Simulation summary

With HSE, we obtain for a neutral palladium vacancy (VPd) in rhombohedral palladium monotelluride (R3m, rhombohedral) (in the tellurium-rich limit, using a cell of 30 atoms) (remark: doubtful: it includes the strain energy of another functional's geometry) an E_f of 0.4 eV.
With r2SCAN+rVV10+SOC, we obtain for a neutral carbon-on-silicon antisite defect (CSi) (site 3 of 3) in orthorhombic ZrSi2C3 (Pmm2, orthorhombic) (24 atoms per supercell, pure elements as reference) an E_f of 5.3 eV.
With GGA-PBEsol, we obtain for trigonal MoTa2Si2C5 (P3m1, trigonal) a bulk modulus K of 214 GPa.
Calculations on trigonal Cd2MgS3 (P-3m1, trigonal) with GGA-PBEsol yield a calculated smallest direct gap of 1.383 eV.